Compound & Functional & Thermochemical reaction threshold ΔE(0 K) [eV] \\
\hline
gas-phase reaction e + CClI$_{3}$ → CI$_{3}$ + Cl⁺ + 2e & PBE0-D3(BJ)//ωB97X-D3(BJ) & 15.68 \\